Computed values

SOGGA gives Hf3P (space group Cmcm) a N(E) within ~0.2 eV of E_F of 0.628 states/eV per atom.
HSE06 predicts that the (100) surface of Sr3BiS4 (space group I4/mmm) (6.0 Å film) has a calculated band gap E_g of 0.00 eV.
r2SCAN gives tetragonal ordered Ga0.75Al0.25P (space group I-42m) a lattice parameter a of 5.462 Å and a unit cell dimension c of 10.91 Å.
HISS gives a trigonal BaPtTeO6(11-20) slab (space group P312) (7.9 Å film) (remark: doubtful: the cells may differ in a second way, such as a distortion that only some of them made, so their differences needn't come from the stated change) a CBM depth below vacuum of 4.31 eV.
PBEsol predicts that the point defect Al_{P}^{×} in tetragonal ordered AlP0.25As0.75 (space group I-42m) (64-atom cell, from the pure elements) has an E_f of 4.22 eV.
SCAN+rVV10 predicts that a neutral Ta-on-W antisite in Ta3W (space group R-3m) (32-atom cell, W-rich) (remark: doubtful: it includes the strain energy of another functional's geometry) has an E_f of 0.02 eV.
HSE06 predicts that orthorhombic GaB4P5 (space group Imm2) has a calculated maximum gap around the Fermi energy of 1.044 eV and a calculated energy gap between occupied and unoccupied states of 1.044 eV.
SevenNet-0 (machine-learned potential) gives tetragonal In3Ga2As2Sb3 (space group I-4m2) a stiffness matrix element C44 of 18.77 GPa, a VRH Poisson's ratio of 0.331, an empirically predicted hardness H_V of 2.312 GPa, a v_L (polycrystal) of 3.368 km/s, an isotropic aggregate V_S of 1.693 km/s and a Debye characteristic temperature from elastic data of 179.8 K.
r2SCAN gives the point defect v_{V}^{×} (next to 3 S and 3 Se) in trigonal WVS3Se (space group P3m1) (36-atom cell) (remark: doubtful: the cells may differ in a second way, such as a distortion that only some of them made, so their differences needn't come from the stated change) a N(E) within ~0.4 eV of E_F of 0.250 states/eV per atom, a spin polarization near the Fermi level of 3.59 % and a net spin magnetic moment per cell of 3.369 Bohr magnetons.
r²SCAN+SOC gives Ge3Sb2SeTe5 (space group Cm) (remark: doubtful) a N(E) within ~0.4 eV of E_F of 0.219 states/eV per atom.
BEEF-vdW gives monoclinic Pt2AgIrCu4Al12 (space group Cm) (remark: doubtful: it includes the strain energy of another functional's geometry) an enthalpy of mixing ΔH_mix from the P3m1 end members PtAgCu2Al6 and PtIrCu2Al6 of -5.766 meV per atom.
PBEsol gives the (11-20) surface of CoCuSn2 (space group P-6m2) (6.0 Å film) a work function of 4.45 eV.
WC gives an orthorhombic GaAlAsSb(100) slab (space group Pmm2) (18.8 Å film) an ionization potential (IP) of 4.57 eV.
HSE06 gives a trigonal LiMnIrO6(11-20) slab (space group P312) (10.0 Å film) a CBM depth below vacuum of 6.42 eV.
HSE06 predicts that a neutral Rh vacancy (site 2 of 4) in Ta2MoRh9 (space group P4/mmm) (48-atom cell, from the pure elements) (remark: doubtful: it includes the strain energy of another functional's geometry) has an E_f of 3.25 eV.
MACE-MPA-0 (machine-learned potential) predicts that the point defect Rh_{Zn}^{×} in monoclinic Rh2ZnB (space group P2_1/m) (32-atom cell, from the pure elements) has an E_f of 1.51 eV.